Calculated properties

compound  system  functional  remark  shortest Nb-Rh distance from the solute [Å]  Bader charge of the Nb solute [e]  Hirshfeld magnetic moment of the Nb solute [μB]  Voronoi volume of the Nb solute [Å³]
Nb at the Rh/TiN coincidence phase boundary with (111) planes facing each other and Ti-terminated TiN  preferred site, area per solute 1.00 nm², surface cell ratio 16:13, relative rotation 13.9°, residual TiN strain -0.4% / -0.4%  r2SCAN  an idealized interface, with no sites tried inside the TiN  2.66  1.49  0.00  14.0